Q: What does rev-vdW-DF2 give for the reaction Al(C2H5)(Cp)* → Al(C2H5)* + (Cp)* on Al/Sc-terminated Al3Sc(111) (remark: this method missed its lab check)?
A: The reaction barrier measured from the adsorbed reactant is 0.16 eV.